DFT results

## a single Hf adatom at a B step (with a triangular microfacet) of Ag(111)
DFT-PBEsol results
remark: the same calculation in r2SCAN+rVV10 missed its lab check on metal adatoms; the adatom is metastable, as it's lower once it enters or rearranges the surface
adsorption energy at the step foot, relative to the free atom (negative = bound): -5.035 eV

## lone Hf adatom at a square-microfaceted A step on Ir(111)
DFT-PBEsol results
remark: the same calculation in r2SCAN+rVV10 missed its lab check on metal adatoms
adsorption energy at the step foot, relative to the free atom (negative = bound): -9.886 eV

## lone Cr adatom at a square-microfaceted A step on Pd(111)
r²SCAN+rVV10 results
remark: this method missed its lab check on metal adatoms; the slab's magnetism may be an artefact
adsorption energy at the step foot, relative to the free atom (negative = bound): -3.909 eV

## a single Ag adatom at a B step (with a triangular microfacet) of Ru(0001)
DFT-PBEsol results
remark: the same calculation in r2SCAN+rVV10 missed its lab check on metal adatoms
adsorption energy at the step foot, relative to the free atom (negative = bound): -3.361 eV

## a single Sb adatom at an A step (with a square microfacet) of Al(111)
r²SCAN+rVV10 results
remark: not checked against measurements
adsorption energy at the step foot, relative to the free atom (negative = bound): -3.577 eV

## single Zr adatom at a triangular-microfacet step edge (B step) on the (0001) face of Hf
RPBE results
remark: the same calculation in r2SCAN+rVV10 missed its lab check on metal adatoms
adsorption energy at the step foot, relative to the free atom (negative = bound): -5.472 eV